Simulation summary

According to r2SCAN, a (101)-oriented tetragonal InIr2Nb2Sb surface (#122) (terminated by Ir over NbSb) has a workfunction of 4.20 eV.
At the r2SCAN level, a (001)-oriented monoclinic In2PtSr2 surface (#12) (terminated by In over Sr) shows a workfunction of 3.12 eV.
At the r2SCAN level, a (11-21)-oriented hexagonal InRhSm surface (#189) (terminated by RhIn over Sm) shows a workfunction of 3.92 eV.
According to r2SCAN, a (401)-oriented monoclinic V2W5 surface (#12) (terminated by V2W5 over V2W5) has a workfunction of 4.85 eV.
At the r2SCAN level, a (100)-oriented orthorhombic GaLaPd surface (#62) (terminated by Pd over Ga) shows a workfunction of 3.80 eV.
At the r2SCAN level, a (10-11)-oriented hexagonal Al3Ba3In2 surface (#194) (terminated by Ba (out of BaAl) over Ba, Al (out of BaAl) and Ba) shows a workfunction of 2.10 eV.
At the r2SCAN level, a (010)-oriented monoclinic Mn6N surface (#12) (terminated by half a plane of Mn2N over 2 Mn) shows a workfunction of 3.62 eV.
According to r2SCAN, a (0001)-oriented hexagonal CuNi3 surface (#187) (terminated by Ni over Ni and Ni) has a workfunction of 4.92 eV.